{"formula": "gaseous AlMe3⁻", "case": "doublet, anion of: trimethylaluminium (TMA)", "xc": "ωB97X-D3(BJ)", "remark": "the ion is at best metastable", "Hirshfeld atomic charge of Al [e]": 0.06, "Hirshfeld fragment charge per coordinated methyl group [e]": -0.35, "Hirshfeld spin population on the Al atom": 0.76, "Hirshfeld spin population per CH3 ligand": 0.08}
{"formula": "reaction NiCl2* + Si* → NiCl* + SiCl* on Ni/Si-terminated NiSi(111)", "xc": "optB88-vdW//rev-vdW-DF2", "remark": "the same calculation in rev-vdW-DF2 missed its lab check", "activation energy E_a (reference: reactants adsorbed separately) [eV]": 0.50}
{"formula": "InGaZnO4 with an amorphous structure", "case": "O atom (of those within 4 Å) whose 1s level changes most at an O vacancy (charge 0)", "xc": "LAK ΔSCF on r2SCAN geometries", "remark": "not checked against measurements; a learned potential made the glass; some sites may ionize in a larger cell; some sites include a lasting rearrangement of the glass", "ΔE_B(O 1s) relative to the O average in the defect-free film (mean of 64 sites) [eV]": -0.08, "lowest O 1s core-level shift among 64 sites, relative to the mean O 1s binding energy of the defect-free film [eV]": -1.24, "maximum ΔE_B(O 1s) over 64 sites, referenced to the mean for O in the defect-free film [eV]": 1.06, "O 1s XPS BE shift variability between sites (1 SD, n = 64) [eV]": 0.48, "ΔE_B(O 1s) averaged over the 3 sites with a first coordination shell of 2 Ga and 1 Zn, measured from the mean O value in the film without defects [eV]": 0.45, "ΔE_B(O 1s) averaged over the 6 sites with a first coordination shell of 1 Ga and 2 Zn, measured from the mean O value in the film without defects [eV]": -0.37}
{"formula": "Al3Sc (scandium trialuminide)", "sg": "Pm-3m", "case": "Al–Sc vacancy pair", "xc": "DFT (PBEsol)", "remark": "the same calculation in r2SCAN missed its lab check on diffusion in compounds", "E_f,eff (300 °C, stoichiometric composition) [eV]": 2.57}
{"formula": "a Si dangling bond (backed by one Ge, one O and one Si) near the interface of HfO2/SiO2 on Si0.75Ge0.25(001) strained to Si", "case": "0.6 Å into the Si0.75Ge0.25 from interface 1, the upper (001) face of Si0.75Ge0.25 against SiO2, total charge 0, reaction: Si-F + H2O → Si-OH + HF", "xc": "RPBE", "remark": "one path at one site in one model; more than one step, with one saddle converged; not checked against measurements", "forward energy barrier [eV]": 3.19, "reverse barrier [eV]": 1.38}
{"formula": "uncovered (111) face of iridium", "case": "N atom (bonded to H and 2 C, and to Ir of the surface) of intact adsorbed pyrrole, at a coverage of 0.98/nm²", "xc": "RPBE ΔSCF on r2SCAN+rVV10 geometries", "remark": "not checked against measurements", "core-level N 1s binding-energy shift (relative to N bonded to H and 2 C in gaseous pyrrole, after adding the adsorbate-free surface's work function) [eV]": -0.44}
{"formula": "Rh", "sg": "Fm-3m", "case": "Ag on Rh's site at the top of the slip by 1/6[11-2] on (111)", "xc": "r2SCAN meta-GGA", "remark": "not checked against measurements", "E_seg at the site nearest the fault plane, negative for binding [eV]": -0.197, "Δγ per 1% of sites (dilute random solution estimate) [mJ/m²]": -7.4}
{"formula": "gaseous GeH(OMe)3⁺", "case": "doublet, cation of: trimethoxygermane", "xc": "ωB97X-D3(BJ)", "germanium–hydrogen distance (centre to ligand) [Å]": 1.516, "length of the shortest bond between central Ge and ligand O [Å]": 1.717, "center-to-ligand d_max(Ge–O) [Å]": 2.002, "narrowest H–Ge–O angle [deg]": 98, "largest ∠H–Ge–O [deg]": 122, "smallest oxygen–germanium–oxygen angle [deg]": 99}